Computed values

PBE+D3(BJ) predicts that monoclinic AlCl3 in C2/m (under biaxial strain of -1.5% in the (001) plane) has a maximum distance from Cl to its first-shell neighbors of 2.320 Å and a strain component in the direction normal to (001) of 0.400 %.